Simulation summary

[r²SCAN] InGaZnO4 (amorphous, quench rate = 3 K/ps), 11 O atoms (those within 4 Å of the defect) at interstitial H (charge -1; as H on metal; nearest metals Ga at 1.6 Å, Zn at 2.0 Å, Zn at 2.4 Å, Ga at 3.1 Å and Zn at 3.1 Å) (remark: not checked against measurements; a learned potential made the glass; usually not the lowest form at this charge; without the cell's charged background, about 0.2 eV higher per unit of positive charge): initial-state ⟨EB(defect) − EB(no defect)⟩ for the O 1s level of the same atoms = -0.06 eV